DFT results

When SrVSb2 [I4/mmm, No. 139] (cell parameters taken from SrVBi2) is calculated with DFT-PBEsol, the computed band gap E_g is 0.00 eV.